First-principles data

We ran ωB97X-D3(BJ) on the formation of RhH(CH2CHCH2)(NH2)(CO)2 from Rh(CH2CHCH2)(CO)2 and NH3 by gas-phase oxidative addition (remark: a species has a lower, rearranged form) and found that its Hirshfeld charge on the Rh in the product is 0.34 e.
We ran ωB97X-D3(BJ) on the gas-phase oxidative addition Rh(EtCp) + NH3 → RhH(EtCp)(NH2) and found that its Hirshfeld charge on the Rh in the product is 0.29 e.
When the gas-phase oxidative addition RhCp(CO) + HCl → RhHCpCl(CO) is calculated with ωB97X-D3(BJ), the Hirshfeld charge on the Rh in the product is 0.33 e.